Computed values

Crystal	Symmetry	System	Functional	Result
(111) L12 TiAl₃ surface	-	film 11.4 angstroms in thickness	rev-vdW-DF2	density of states within about 0.2 eV of the Fermi level 0.378 states/eV per atom
YZrBi	I4/mmm	-	mBEEF	density of states within about 0.2 eV of the Fermi level 0.999 states/eV per atom
Hf-Ta-Nb compound HfTa₂Nb₂	-	slab model of the (0001) surface, slab thickness of about 10 Å, surface indexed in the ordered cell	rev-vdW-DF2	density of states within about 0.2 eV of the Fermi level 1.426 states/eV per atom
Sr-Ag-Ga compound SrAg₃Ga₂	C2/m	(110) slab, film 8.2 angstroms in thickness	r2SCAN+D4	density of states within about 0.2 eV of the Fermi level 0.516 states/eV per atom
Ta-Ga-Al compound TaGa₂Al	I4/mmm	(100) slab, film 15.2 angstroms in thickness	r2SCAN+SOC	density of states within about 0.2 eV of the Fermi level 0.335 states/eV per atom
PuRu2Si2	I4/mmm	-	GGA-PBEsol	density of states within about 0.2 eV of the Fermi level 2.185 states/eV per atom; spin polarisation near the Fermi level 75.23 %; largest spin moment on one atom 4.835 μB
Ti-Ni-Cu compound TiNiCu₂	-	slab model of the (010) surface, film thickness ~8 Å, plane indexed on the ordered lattice, Co replacing the outermost Cu atoms	GGA-PBEsol	density of states within about 0.2 eV of the Fermi level 0.834 states/eV per atom; spin polarisation near the Fermi level -16.44 %; largest spin moment on one atom 0.615 μB
gadolinium platinum silicide GdPtSi	-	slab model of the (110) surface, approx. thickness 7 Å, Au instead of the outermost Pt	GGA-PBEsol	density of states within about 0.2 eV of the Fermi level 0.766 states/eV per atom; spin polarisation near the Fermi level -6.15 %; largest spin moment on one atom 7.013 μB